Simulation summary

r2SCAN+rVV10 gives the (01-12) surface of Sc3HfFePd3Sb4 (R3m) an E_surf of 1.56 J/m². r2SCAN+rVV10 predicts that the (110) surface of Tl2Sn2S3 (I213) has an E_surf of 0.27 J/m². r²SCAN gives the (100) facet of L10 iron palladium an E_surf of 1.94 J/m². r2SCAN+rVV10 gives the (310) facet of In12P10S3 (Cmc2_1) an E_surf of 0.69 J/m². r²SCAN predicts that the (311) surface of TaReOsAl (F-43m) has an E_surf of 3.21 J/m². r²SCAN predicts that the (101) facet of chalcopyrite copper gallium diselenide has an E_surf of 0.47 J/m². r²SCAN gives the (130) facet of CoPd (Cmcm) an E_surf of 1.81 J/m². r²SCAN predicts that the (112) facet of HfZn3 (Cmcm) has an E_surf of 1.57 J/m². r²SCAN predicts that the (001) facet of V33Cr3B16As6 (I4) (nonmagnetic calculation) has an E_surf of 2.41 J/m². r²SCAN gives the (010) surface of Sc2RhIr11Sn2B2 (Pmm2) an E_surf of 2.39 J/m². r²SCAN predicts that the (11-1) surface of Cd3NiCr8S16 (Cc) (remark: may be polar) has an E_surf of 1.00 J/m². r²SCAN gives the (110) facet of anosovite-type tantalum(V) nitride an E_surf of 1.24 J/m².